Al₃Ga₂Zr [P-4m2] by mBEEF => electronic density of states near the Fermi level (within about 0.4 eV) 0.385 states/eV per atom